## FeNbO4 in Cmmm
GGA-PBEsol results
remark: doubtful: the gap is so narrow that the bands may be inverted
m_e*: 2.74 m0

## Al3 As2 P1 in #36
GGA-PBEsol results
remark: without LO-TO splitting
top zone-centre optical mode: 420 1/cm

## Pd2SeTe in P-6m2
GGA-PBE results
average DOS within approximately ±0.2 eV of the Fermi level: 0.550 states/eV per atom
shear modulus (VRH average): 11.40 GPa
modulus of elasticity (Hill average): 33.01 GPa
c11: 124.6 GPa
c12: 106.8 GPa
c13: 81.59 GPa

## 1:2 ordered perovskite barium magnesium niobate, at a pressure of 7.5 GPa
r²SCAN results
computed direct gap E_g,dir: 3.537 eV

## SnSi3CGe3 in Cm, +3% biaxial strain in the (001) plane
GGA-PBE results
volume per atom: 21.2 Å³/atom

## Ge1 Sb1 Sc1 Se4 in #119, -1.2% uniaxial strain parallel to [001]
GGA-PBEsol results
remark: doubtful: the gap is so narrow that the bands may be crossed or inverted
computed direct gap E_g,dir: 0.131 eV

## Pd4SiGe3 in Pm
DFT-LDA results
enthalpy of formation: -0.51 eV per atom

## Si1 Sn1 in #160
DFT-LDA results
volume per atom: 26.2 Å³/atom